DFT results

[r2SCAN] amorphous InGaZnO4, O atom (bonded to 1 In, 2 Ga and 2 Zn; 3.66 Å from the defect) at interstitial H (charge -1; as H on metal; nearest metals Zn at 1.7 Å, In at 1.8 Å, Ga at 2.9 Å, Zn at 3.0 Å and In at 3.2 Å) (remark: not checked against measurements; a learned potential made the glass; usually not the lowest form at this charge; includes a lasting rearrangement of the glass; without the cell's charged background, about 0.2 eV higher per unit of positive charge; with the core hole its sign may differ): initial-state O 1s binding-energy shift (relative to its element's mean in the defect-free film) = -0.26 eV, initial-state O 1s binding-energy shift (relative to the same atom without the defect) = -0.16 eV
[r2SCAN] a-In-Ga-O (cation ratio In:Ga = 1:1), O atom (bonded to 2 In and 1 Ga; 3.83 Å from the defect) at interstitial H (charge -1; as H on metal; nearest metals Ga at 1.6 Å, In at 1.9 Å, Ga at 2.7 Å, In at 2.9 Å and Ga at 3.0 Å) (remark: not checked against measurements; a learned potential made the glass; usually not the lowest form at this charge; without the cell's charged background, about 0.2 eV higher per unit of positive charge; with the core hole its sign may differ): initial-state O 1s binding-energy shift (relative to its element's mean in the defect-free film) = -0.38 eV, initial-state O 1s binding-energy shift (relative to the same atom without the defect) = -0.19 eV
[r2SCAN] amorphous indium gallium zinc oxide with an atomic ratio of In:Ga:Zn = 1:3:6, O atom (neighbours Ga at 1.93 Å (which has 4 O), Zn at 1.96 Å (3 O), Zn at 1.97 Å (4 O), In at 2.25 Å (6 O); 2.26 Å from the defect) at an O vacancy (charge 0; the missing O was bonded to 2 In, 1 Ga and 1 Zn; nearest metals Zn at 1.8 Å, In at 1.8 Å, Ga at 2.3 Å, In at 2.6 Å and Zn at 3.3 Å) (remark: not checked against measurements; a learned potential made the glass; it may ionize in a larger cell; with the core hole its sign may differ): initial-state O 1s binding-energy shift (relative to its element's mean in the defect-free film) = 0.12 eV, initial-state O 1s binding-energy shift (relative to the same atom without the defect) = 0.69 eV
[r2SCAN] amorphous indium gallium zinc oxide with an atomic ratio of In:Ga:Zn = 1:1:2, O atom (bonded to 2 In and 1 Zn; 3.00 Å from the defect) at an O vacancy holding one H (charge -1; as H on metal; the missing O was bonded to 1 In and 2 Zn; nearest metals Zn at 1.6 Å, Zn at 1.9 Å, In at 2.0 Å, Zn at 3.0 Å and Zn at 3.1 Å) (remark: not checked against measurements; a learned potential made the glass; it may ionize in a larger cell; metals trap two of the electrons, and in HSE06 such forms are almost never as stable as charge +1; without the cell's charged background, about 0.2 eV higher per unit of positive charge; with the core hole its sign may differ): initial-state O 1s binding-energy shift (relative to its element's mean in the defect-free film) = -0.15 eV, initial-state O 1s binding-energy shift (relative to the same atom without the defect) = -0.21 eV
[r2SCAN] amorphous indium gallium zinc oxide with an atomic ratio of In:Ga:Zn = 1:4:1, O atom (bonded to 1 In and 2 Ga; 3.40 Å from the defect) at interstitial H (charge -1; as a hydroxyl; nearest metals Ga at 2.4 Å, Ga at 2.5 Å, In at 2.6 Å, Ga at 2.7 Å and In at 2.9 Å) (remark: not checked against measurements; a learned potential made the glass; metals trap two of the electrons, and in HSE06 such forms are almost never as stable as charge +1; includes a lasting rearrangement of the glass; without the cell's charged background, about 0.2 eV higher per unit of positive charge; with the core hole its sign may differ): initial-state O 1s binding-energy shift (relative to its element's mean in the defect-free film) = 0.22 eV, initial-state O 1s binding-energy shift (relative to the same atom without the defect) = -0.04 eV
[r2SCAN] Ga2O3 (amorphous), O atom (bonded to 3 Ga; 3.67 Å from the defect) at an O vacancy holding one H (charge -1; as H on metal; the missing O was bonded to 3 Ga; nearest metals Ga at 1.6 Å, Ga at 1.6 Å, Ga at 2.1 Å, Ga at 3.3 Å and Ga at 3.4 Å) (remark: not checked against measurements; a learned potential made the glass; metals trap two of the electrons, and in HSE06 such forms are almost never as stable as charge +1; without the cell's charged background, about 0.2 eV higher per unit of positive charge; with the core hole its sign may differ): initial-state O 1s binding-energy shift (relative to its element's mean in the defect-free film) = -0.41 eV, initial-state O 1s binding-energy shift (relative to the same atom without the defect) = 0.00 eV
[r2SCAN] amorphous indium gallium zinc oxide with an atomic ratio of In:Ga:Zn = 3:1:1, O atom (bonded to 3 Ga; 2.86 Å from the defect) at an O vacancy holding one H (charge -1; as H on metal; the missing O was bonded to 2 In and 2 Zn; nearest metals Zn at 2.0 Å, In at 2.3 Å, In at 2.4 Å, Ga at 2.5 Å and Zn at 2.6 Å) (remark: not checked against measurements; a learned potential made the glass; it may ionize in a larger cell; metals trap two of the electrons, and in HSE06 such forms are almost never as stable as charge +1; without the cell's charged background, about 0.2 eV higher per unit of positive charge; with the core hole its sign may differ): initial-state O 1s binding-energy shift (relative to its element's mean in the defect-free film) = 0.53 eV, initial-state O 1s binding-energy shift (relative to the same atom without the defect) = -0.20 eV
[r2SCAN] amorphous In-Ga-Zn oxide (In:Ga:Zn = 3:2:1), O atom (neighbours Ga at 1.92 Å (which has 5 O), In at 2.09 Å (5 O), In at 2.16 Å (6 O), In at 2.47 Å (5 O); 3.69 Å from the defect) at an O vacancy (charge +2; the missing O was bonded to 2 In and 2 Ga; nearest metals In at 2.2 Å, Ga at 2.2 Å, Ga at 2.3 Å, In at 2.4 Å and In at 3.0 Å) (remark: not checked against measurements; a learned potential made the glass; includes a lasting rearrangement of the glass; without the cell's charged background, about 0.2 eV higher per unit of positive charge; with the core hole its sign may differ): initial-state O 1s binding-energy shift (relative to its element's mean in the defect-free film) = -0.43 eV, initial-state O 1s binding-energy shift (relative to the same atom without the defect) = -0.73 eV
[r2SCAN] amorphous indium gallium zinc oxide with an atomic ratio of In:Ga:Zn = 2:1:2, O atom (bonded to 2 In and 1 Ga; to 2 In, 1 Ga and 1 Zn without the defect; 2.97 Å from the defect) at an O vacancy (charge +2; the missing O was bonded to 2 Ga and 1 Zn; nearest metals Zn at 2.1 Å, Ga at 2.3 Å, Ga at 2.8 Å, Zn at 3.1 Å and In at 3.1 Å) (remark: not checked against measurements; a learned potential made the glass; without the cell's charged background, about 0.2 eV higher per unit of positive charge; with the core hole its sign may differ): initial-state O 1s binding-energy shift (relative to its element's mean in the defect-free film) = 0.40 eV, initial-state O 1s binding-energy shift (relative to the same atom without the defect) = 0.15 eV
[r2SCAN] amorphous In-Ga-Zn oxide (In:Ga:Zn = 4:1:1), O atom (bonded to 2 In and 1 Zn; 3.07 Å from the defect) at an O vacancy holding one H (charge -1; as H on metal; the missing O was bonded to 4 In; nearest metals Ga at 1.7 Å, In at 1.7 Å, In at 1.8 Å, In at 3.2 Å and Zn at 3.6 Å) (remark: not checked against measurements; a learned potential made the glass; it may ionize in a larger cell; metals trap two of the electrons, and in HSE06 such forms are almost never as stable as charge +1; without the cell's charged background, about 0.2 eV higher per unit of positive charge; with the core hole its sign may differ): initial-state O 1s binding-energy shift (relative to its element's mean in the defect-free film) = -0.51 eV, initial-state O 1s binding-energy shift (relative to the same atom without the defect) = -0.15 eV
[r2SCAN] amorphous indium gallium zinc oxide with an atomic ratio of In:Ga:Zn = 2:1:1, O atom (bonded to 2 In and 1 Zn; 2.95 Å from the defect) at an O vacancy holding one H (charge +1; as H on metal; the missing O was bonded to 3 In and 1 Zn; nearest metals In at 1.9 Å, In at 2.2 Å, In at 2.3 Å, Ga at 3.5 Å and Zn at 3.5 Å) (remark: not checked against measurements; a learned potential made the glass; includes a lasting rearrangement of the glass; without the cell's charged background, about 0.2 eV higher per unit of positive charge; with the core hole its sign may differ): initial-state O 1s binding-energy shift (relative to its element's mean in the defect-free film) = -0.69 eV, initial-state O 1s binding-energy shift (relative to the same atom without the defect) = 0.04 eV
[r2SCAN] amorphous indium gallium zinc oxide with an atomic ratio of In:Ga:Zn = 5:1:6, O atom (bonded to 1 In and 3 Zn; 3.46 Å from the defect) at an O vacancy holding one H (charge -1; as H on metal; the missing O was bonded to 2 In and 2 Zn; nearest metals Zn at 1.8 Å, In at 2.0 Å, Zn at 2.3 Å, In at 2.7 Å and In at 3.7 Å) (remark: not checked against measurements; a learned potential made the glass; it may ionize in a larger cell; metals trap two of the electrons, and in HSE06 such forms are almost never as stable as charge +1; without the cell's charged background, about 0.2 eV higher per unit of positive charge; with the core hole its sign may differ): initial-state O 1s binding-energy shift (relative to its element's mean in the defect-free film) = -0.20 eV, initial-state O 1s binding-energy shift (relative to the same atom without the defect) = -0.02 eV
[r2SCAN] amorphous indium gallium zinc oxide with an atomic ratio of In:Ga:Zn = 1:3:2, O atom (bonded to 3 Ga; 3.85 Å from the defect) at interstitial H (charge +1; as a hydroxyl; nearest metals Ga at 2.5 Å, In at 2.6 Å, Zn at 2.7 Å, Ga at 2.9 Å and Ga at 3.3 Å) (remark: not checked against measurements; a learned potential made the glass; without the cell's charged background, about 0.2 eV higher per unit of positive charge; with the core hole its sign may differ): initial-state O 1s binding-energy shift (relative to its element's mean in the defect-free film) = 0.32 eV, initial-state O 1s binding-energy shift (relative to the same atom without the defect) = -0.01 eV
[r2SCAN] amorphous In-Ga-Zn oxide (In:Ga:Zn = 4:2:3), O atom (bonded to 1 In, 1 Ga and 1 Zn; 2.74 Å from the defect) at interstitial H (charge -1; as a hydroxyl; nearest metals Zn at 2.6 Å, In at 2.6 Å, In at 2.7 Å, Ga at 2.8 Å and Ga at 3.1 Å) (remark: not checked against measurements; a learned potential made the glass; it may ionize in a larger cell; metals trap two of the electrons, and in HSE06 such forms are almost never as stable as charge +1; without the cell's charged background, about 0.2 eV higher per unit of positive charge; with the core hole its sign may differ): initial-state O 1s binding-energy shift (relative to its element's mean in the defect-free film) = 0.17 eV, initial-state O 1s binding-energy shift (relative to the same atom without the defect) = 0.08 eV
[r2SCAN] a-In-Ga-O (cation ratio In:Ga = 1:5), O atom (bonded to 1 In and 2 Ga; 3.93 Å from the defect) at an O vacancy holding one H (charge -1; as H on metal; the missing O was bonded to 1 In and 2 Ga; nearest metals Ga at 1.9 Å, In at 2.0 Å, Ga at 2.4 Å, Ga at 3.4 Å and Ga at 3.6 Å) (remark: not checked against measurements; a learned potential made the glass; metals trap two of the electrons, and in HSE06 such forms are almost never as stable as charge +1; without the cell's charged background, about 0.2 eV higher per unit of positive charge; with the core hole its sign may differ): initial-state O 1s binding-energy shift (relative to its element's mean in the defect-free film) = -0.10 eV, initial-state O 1s binding-energy shift (relative to the same atom without the defect) = -0.01 eV